First-principles data

- GaTaO2 (Pmma): r2SCAN theoretical density 7.89 g/cm^3, signed distance to the hull of all other phases (positive above) 59 meV atom⁻¹, atomisation energy per atom 6.26 eV per atom, DOS at the Fermi level 0.07 per eV per atom
- KNbMoO6 (P4bm): PBEsol theoretical density 4.38 g/cm^3, signed distance to the hull of all other phases (positive above) 42 meV atom⁻¹
- YPS4 (P2_1/c): r²SCAN+rVV10 theoretical density 2.65 g/cm^3, signed distance to the hull of all other phases (positive above) 90 meV atom⁻¹, atomisation energy per atom 4.51 eV per atom
- LaAg3SnO5 (P2_1): r²SCAN+rVV10 theoretical density 6.98 g/cm^3, signed distance to the hull of all other phases (positive above) 100 meV atom⁻¹, atomisation energy per atom 4.70 eV per atom